Calculated properties

ordered Ag2CuAl3.5In0.5 (space group Pm, #6), short dopant–dopant distance; r²SCAN+SOC (remark: doubtful: it includes the strain energy of another functional's geometry); defect pairing energy (negative when pairing is favourable) -0.073 eV
Sc7TaPt2Pd4Zn2 (space group Cm), middle pair; r²SCAN+D3(BJ) (remark: doubtful: the cells may differ in a second way, such as a distortion that only some of them made, so their differences needn't come from the stated change); defect pairing energy (negative when pairing is favourable) -0.358 eV
NiGa7Co8 (space group Fd-3m, #227), pair in the far arrangement; r²SCAN (remark: doubtful: the cells may be in different spin or electronic states, so their differences needn't come from the stated change); defect pairing energy (negative when pairing is favourable) -0.520 eV
Ag13Al2Ga11O26 (space group P-1), far pair; r²SCAN; defect pairing energy (negative when pairing is favourable) -0.004 eV
Ni3Co3La3As5P (space group P1, #1), dopant pair: middle; r²SCAN+rVV10 (remark: doubtful: the reference from which the result counts may be unsound); defect pairing energy (negative when pairing is favourable) 0.166 eV
Ge8SnSe7 (space group P1, #1), pair in the far arrangement; HSE (remark: doubtful: it includes the strain energy of another functional's geometry); defect pairing energy (negative when pairing is favourable) -0.099 eV
Nb4TaSr2CO8 (space group Fmm2, #42), dopant pair: middle; HSE (remark: doubtful: it includes the strain energy of another functional's geometry); defect pairing energy (negative when pairing is favourable) 0.335 eV
Al6Zr5Hf (space group C2/m, #12), dopant pair: middle; BEEF-vdW (remark: doubtful: it includes the strain energy of another functional's geometry); defect pairing energy (negative when pairing is favourable) -0.005 eV
Sr2Ba2Ge2AsSe7 (space group P1, #1), dopant pair: middle; GGA-PBEsol (remark: doubtful: the reference from which the result counts may be unsound); defect pairing energy (negative when pairing is favourable) -0.787 eV
Ga7LiNb10 (space group Cm, #8), short dopant–dopant distance; SOGGA (remark: doubtful: it includes the strain energy of another functional's geometry); defect pairing energy (negative when pairing is favourable) -0.970 eV
Ba6Au3Cu9Zn2As10 (space group P1), middle pair; r²SCAN (remark: doubtful); defect pairing energy (negative when pairing is favourable) 0.237 eV
Sn2Hg2Cu4Te7I (space group P1, #1), short dopant–dopant distance; GGA-PBEsol; defect pairing energy (negative when pairing is favourable) -0.086 eV
InSn3Ge11C3 (space group P1, #1), dopant pair: middle; r²SCAN (remark: doubtful: the cells may differ in a second way, such as a distortion that only some of them made, so their differences needn't come from the stated change); defect pairing energy (negative when pairing is favourable) -1.016 eV
Ir4Mo11Ta (space group P1, #1), pair in the far arrangement; optPBE-vdW (remark: doubtful: it includes the strain energy of another functional's geometry); defect pairing energy (negative when pairing is favourable) 0.017 eV
Pd3K3Rb3SiC5 (space group P3, #143), pair in the far arrangement; PET-OMat-S (machine-learned potential); defect pairing energy (negative when pairing is favourable) -0.627 eV
Al28In7As12S2Sb21 (space group P1, #1), pair in the far arrangement; BEEF-vdW (remark: doubtful: it includes the strain energy of another functional's geometry); defect pairing energy (negative when pairing is favourable) 0.262 eV